Computed values

With SevenNet-l3i5 (machine-learned potential), we obtain for PtAgCuAl in Pmmm a formation energy of -0.40 eV/atom.